When ScCo4Zn8 (space group #139) is calculated with DFT (r2SCAN), the spectral width of the hyperbolic regime is 0.00 eV and the avg. Im ε_inter for λ from 800 to 2500 nm is 32.